First-principles data

Sr<sub>2</sub>CuPBi [P2<sub>1</sub>/m] by r2SCAN meta-GGA -> ΔE<sub>f</sub> -0.85 eV per atom
CuGaSi<sub>2</sub>O<sub>6</sub> [R3], -2% biaxial strain in the (0001) plane by TASK (remark: doubtful) -> harmonic mean of the directional hole effective masses 5.942 m₀
CaMnIrGe<sub>2</sub> [I-4m2] by BLYP -> density of states N(E) averaged over approximately E<sub>F</sub> ± 0.2 eV 0.350 states/eV per atom, spin polarization around the Fermi energy -7.43 %, largest local spin magnetic moment μ<sub>spin</sub> 2.755 μ_B
CuTa<sub>2</sub>O<sub>6</sub> [P4<sub>2</sub>/mnm] by PBEsol+U -> net spin moment 0.11 μ_B/atom
SrPdFeAs2 [F222], +2.4% uniaxial strain along [001], other dimensions held by DFT (PBEsol) -> density of states N(E) averaged over approximately E<sub>F</sub> ± 0.4 eV 0.583 states/eV per atom, largest local spin magnetic moment μ<sub>spin</sub> 2.288 μ_B, E<sub>strain</sub> 1.717 meV atom⁻¹, σ<sub>uniaxial</sub> (tensile > 0) 1.398 GPa
BaCaRu<sub>2</sub>O<sub>6</sub> [P3m1] by vdW-DF2 -> density of states N(E) averaged over approximately E<sub>F</sub> ± 0.2 eV 0.698 states/eV per atom
Ta<sub>2</sub>Rh<sub>3</sub> [I4/mmm] by TM -> density of states N(E) averaged over approximately E<sub>F</sub> ± 0.2 eV 0.638 states/eV per atom
NiAu<sub>5</sub> [C2/m] by DFT-LDA -> density of states N(E) averaged over approximately E<sub>F</sub> ± 0.2 eV 0.450 states/eV per atom
Ta<sub>2</sub>WN<sub>3</sub> [P3], -3% biaxial strain in the (0001) plane by r2SCAN meta-GGA -> cell volume per atom 10.8 Å^3/atom
InAl<sub>2</sub>GaSb<sub>3</sub>As [Pm] by r2SCAN meta-GGA -> ΔE<sub>f</sub> -0.26 eV per atom
ScHf2NbO8 [I-4m2] by mBJ -> harmonic mean of the directional hole effective masses 3.284 m₀
C<sub>4</sub>H<sub>8</sub>N<sub>10</sub>O<sub>8</sub> [P-1] by rVV10 (remark: doubtful) -> harmonic mean of the directional hole effective masses 5.130 m₀